Computed values

Calculations on NiPdGe2 [Pmn21] with r2SCAN meta-GGA yield a magnetization M of 0.00 μB/atom.

With r2SCAN meta-GGA, we obtain for Hf5Ir2Pt9 [C2/m] a volume of 16.3 Å³ per atom.

With r2SCAN+rVV10, we obtain for Tl3NbSe4 [I-43m] an enthalpy of formation of -0.68 eV/atom.

Calculations on FrSbO3 [Fd-3m] with HSE06+D3 yield a calculated direct band gap of 1.42 eV, a theoretical density of 8.25 g cm⁻³ and an E_compound − E_competing phases of 153 meV atom⁻¹.

Calculations on threefold-coordinated oxygen vacancy adjacent to Sr in HfO2 at Δμ(O) = −2 eV with VASP (HSE06 single points, Freysoldt) (remark: Fermi level 2 eV below the conduction edge) yield a formation energy of 2.74 eV.

Calculations on the (1 0 0) facet of TlBiCl6 [C2/m] with vdW-DF3-opt2 yield an ionization energy of 7.81 eV.

Calculations on CsLaSiS4 [Pnma] with r2SCAN+rVV10 yield a volume of 27.7 Å³ per atom.

Calculations on B-type CoSi2/Si (1/3 Al in plane 2, doping 3 × 10²⁰ cm⁻³) with our DFT code (PBE) yield a Schottky barrier height for electrons of 0.532 eV, an interfacial separation energy of 2.92 J/m², a Fermi level depth in the slab's bands of 0.00 eV and a common logarithm of the p-contact specific contact resistance of -9.12 Ω cm².

Calculations on PbSiTeO6 [P312] with r2SCAN+rVV10, averaged at 300 K yield an average effective mass of holes of 0.69 m_e.

Calculations on the 4H polytype of SiC containing 10^17 Al dopant atoms/cm³ after 1400 °C growth in a 10^−1 bar hydrogen ambient with anion share 1 followed by annealing at 1200 °C with VASP (PBEsol with hybrid band edges) (remark: hydrogen from H2 or its compound with the anion, whichever gives it the lower chemical potential) yield a log₁₀ of the hole density in cm⁻³ of 15.26 and a chemical-potential supersaturation of -1.24 eV.

Calculations on the (111) surface of NiB [Cmcm] (no spin) with r2SCAN meta-GGA yield a work function φ of 5.28 eV.

With r2SCAN meta-GGA, we obtain for ReAl6H [Cmcm] (no spin) an enthalpy of formation of -0.13 eV/atom.